compound	symmetry	theory	result
rhombohedral Sr₆ScAl(BO₃)₆	R3̄, no. 148	r2SCAN	ab-plane effective electron mass 32 m₀
orthorhombic TlScP₂S₆	Fdd2, no. 43	r²SCAN+rVV10	m_e* along a 4.6 m₀; electron effective mass m_e* along the c direction 5.4 m₀; effective electron mass in the b direction 6.2 m₀
tetragonal SmAgS₂	P4₃2₁2, no. 96	r2SCAN	ab-plane effective electron mass 0.66 m₀; electron effective mass m_e* along the c direction 2.1 m₀
pyromorphite (Pb₅(PO₄)₃Cl)	-	r2SCAN	ab-plane effective electron mass 0.71 m₀; electron effective mass m_e* along the c direction 0.64 m₀
orthorhombic Sr₃Sn₂O₇	Cmcm, no. 63	r2SCAN	electron effective mass m_e* along the c direction 0.34 m₀; effective electron mass in the b direction 0.37 m₀; m_e* along a 0.66 m₀
monoclinic CsRb₂AcF₆	C2/m, no. 12	r2SCAN	conduction-band effective mass at 15° from the normal to the (001) plane 0.58 m₀; electron effective mass perpendicular to that direction 0.53 m₀
orthorhombic Na₂TlCrF₈	Cmmm, no. 65	r²SCAN+U	m_e* along a 0.79 m₀; electron effective mass m_e* along the c direction 1.2 m₀; effective electron mass in the b direction 1.5 m₀
Ag2ZnSnCl6	R3	r2SCAN	ab-plane effective electron mass 1.1 m₀; electron effective mass m_e* along the c direction 0.70 m₀
tetragonal La₂MoO₅	I4/m, no. 87	r²SCAN+U	ab-plane effective electron mass 11 m₀; electron effective mass m_e* along the c direction 0.94 m₀
orthorhombic K₂TaF₇	Pnma, no. 62	r2SCAN	effective electron mass in the b direction 9.6 m₀
monoclinic Tl₂(SeO₃)₃	P2₁/c, no. 14	r²SCAN+rVV10	effective electron mass in the b direction 0.91 m₀; m_e* (17° from a*) 4.0 m₀; m_e* at 17° from c 4.7 m₀
orthorhombic SrCaMgP₂	Cmc2₁, no. 36	r²SCAN+rVV10	m_e* along a 0.18 m₀; electron effective mass m_e* along the c direction 0.76 m₀; effective electron mass in the b direction 0.92 m₀
tetragonal Ba₄In₂Te₂S₅	P4/mbm, no. 127	r²SCAN+rVV10	ab-plane effective electron mass 3.1 m₀; electron effective mass m_e* along the c direction 2.2 m₀
trigonal KBa₂RhH₈	P3̄m1, no. 164	r2SCAN	ab-plane effective electron mass 1.2 m₀; electron effective mass m_e* along the c direction 1.3 m₀
monoclinic CdPoI	C2/m, no. 12	r²SCAN+rVV10	effective electron mass at 15° to the [101] direction 0.15 m₀; effective electron mass in the b direction 0.23 m₀; effective electron mass at 12° to the [101̄] direction 0.39 m₀
triclinic C₁₄H₁₁IN₂S	P1̄, no. 2	r²SCAN+rVV10	conduction-band effective mass at 19° from the normal to the (001) plane 1.8 m₀; electron mass 7° off the a-axis 3.1 m₀; effective mass of electrons at an angle of 22° to the crystallographic b axis 13 m₀